compound & space group & functional & result \\
\hline
KIOF4 & P4/n & G₀W₀@r2SCAN (with r2SCAN's spin-orbit coupling added) & calculated G0W0+SOC direct band gap 8.78 eV; calculated ΔE$_{g}$ (direct minus fundamental, SOC-corrected G0W0) 0.04 eV \\
Li$_{2}$NiTiO$_{4}$ & I4/mmm & r2SCAN+U & volume 8.5 A^3/atom \\